Within RPBE on r²SCAN+rVV10 geometries, the short-circuited CoSi₂(111)/wz-Zn₀.₆₇Mg₀.₃₃O(0001)/CoSi₂(111) heterostructure with each electrode terminated by its Si plane (8 cation planes thick, ordered alloy with zigzag chains of the rarer cation, fluorite-type CoSi2 strained to fit the film, single domain) (remark: the same calculation in HSE06 missed its lab check; an electrode reconstructed; an interface reacted; a band edge is near the Fermi level in r2SCAN+rVV10, so carriers may spill into the film) is found to have an electron barrier (interface that the polarization points away from) of -0.35 eV, an electron barrier (interface that the polarization points toward) of 0.02 eV, a hole barrier (interface that the polarization points away from) of 2.18 eV and a hole barrier (interface that the polarization points toward) of 1.81 eV.
Within LDA on r²SCAN+rVV10 geometries, a Pca2_1 Hf₀.₅Zr₀.₅O₂(111) ferroelectric capacitor with Rh(111) electrodes under short-circuit boundary conditions (6 cation planes thick, ordered alloy, fcc Rh strained to fit the film, abrupt single-domain model, polarization counted from cubic fluorite, with 1/2 O added for each outermost cation at its top interface, polarized away from the top interface) (remark: the same calculation in HSE06 missed its lab check) is found to have an electron barrier (interface that the polarization points away from) of 2.25 eV, an electron barrier (interface that the polarization points toward) of 1.88 eV, a hole barrier (interface that the polarization points away from) of 1.70 eV and a hole barrier (interface that the polarization points toward) of 2.06 eV.
a ferroelectric o-phase (Pca21) HfO₂ (001) layer between two grounded Mo (110) contacts (8 cation planes thick, bcc Mo strained to fit the film, abrupt single-domain model, polarization counted from cubic fluorite, with 1 O removed for each outermost cation at its top interface, polarized toward the top interface) was studied in TASK on r²SCAN+rVV10 geometries (remark: the same calculation in HSE06 missed its lab check), where its electron barrier (interface that the polarization points away from) equals 2.14 eV, its electron barrier (interface that the polarization points toward) equals 0.85 eV, its hole barrier (interface that the polarization points away from) equals 3.64 eV and its hole barrier (interface that the polarization points toward) equals 4.93 eV.
Within PBEsol on r²SCAN+rVV10 geometries, a short-circuited LaNiO₃(001)/ZrO₂(001)/LaNiO₃(001) capacitor with a polar Pca2_1 film and LaO-terminated electrodes (film of 8 cation planes, cubic perovskite LaNiO₃ strained to match the film, sharp interfaces with a single domain, polarization referenced to cubic fluorite) (remark: the same calculation in HSE06 missed its lab check; the electrode is strained by up to 5.7%; an electrode reconstructed) is found to have an electron barrier (interface that the polarization points away from) of 2.48 eV, an electron barrier (interface that the polarization points toward) of 2.14 eV, a hole barrier (interface that the polarization points away from) of 1.33 eV and a hole barrier (interface that the polarization points toward) of 1.67 eV.
the short-circuited TiN(111)/wz-Al₀.₆₇Sc₀.₃₃N(0001)/TiN(111) heterostructure with each electrode terminated by its Ti plane (8 cation planes thick, ordered alloy with zigzag chains of the rarer cation, rock-salt TiN strained to fit the film, abrupt single-domain model, with Sc in place of all the outermost cations at its top interface, polarized away from the top interface) was studied in PBEsol with a finer k-mesh on r²SCAN+rVV10 geometries (remark: the same calculation in HSE06 missed its lab check; the electrode is strained by up to 5.6%; carriers spilled into the film in r2SCAN+rVV10, so barriers and fields reflect a pinned band edge, not the interface), where its electron barrier (interface that the polarization points away from) equals -0.59 eV, its electron barrier (interface that the polarization points toward) equals 1.63 eV, its hole barrier (interface that the polarization points away from) equals 3.65 eV and its hole barrier (interface that the polarization points toward) equals 1.43 eV.